(100)-oriented t-ZrO<sub>2</sub> surface, 9.0 Å thin film by revPBE → electron affinity χ 2.06 eV [expt.: ZrO2 (phase not stated): electron affinity = 2.4 eV]
In2MoO6 (space group P42/mnm), (001) surface, 19.3 Å film by DFT (PBEsol) (remark: doubtful: it includes the strain energy of another functional's geometry) → surface formation energy 1.24 J m⁻²
(100)-oriented CsAlBr<sub>4</sub> surface (space group Pnma, No. 62), 12.6 Å thin film by hybrid DFT (HSE06) → theoretical minimum direct band gap 5.580 eV
Ga<sub>4</sub>P<sub>3</sub>N (space group Cm, No. 8) by DFT (r2SCAN) → density of states within about 0.4 eV of the Fermi energy 0.040 states/eV per atom, enthalpy of mixing ΔH<sub>mix</sub> from the R-3m end members GaP and GaN 41.34 meV per atom
(11-20)-oriented Ga<sub>2</sub>AlAs<sub>3</sub> surface (space group P3m1, No. 156), 6.1 Å thin film by PET-MAD-S 1.6 (machine-learned potential) → surface formation energy 0.78 J m⁻²
PbI2 (space group P63mc), sheet, 1 layer by PBE+D3(BJ) → cleavage energy 0.20 J m⁻²
4H-ZnS, neutral zinc vacancy (site 1 of 2), 32-atom simulation cell by DFT (PBE) (remark: doubtful: the moment doesn't fit the electron count, so bands are partly filled on this k-mesh) → total magnetization of the cell 0.732 μB, maximum spin magnetic moment on a single atom 0.088 μB
ZrTaC2 (space group P4/mmm), (110) surface, 4.6 Å film by MACE-MPA-0 (machine-learned potential) → surface formation energy 2.02 J m⁻²